r²SCAN+D3(BJ) run on ordered Rb0.5K1.5SeBr3Cl3 (R3m, no. 160) (remark: doubtful: the cell and its end members may not have kept one structure) finished: energy of mixing from K2SeBr3Cl3 and Rb2SeBr3Cl3 in the R-3m structure = 0.336 meV/atom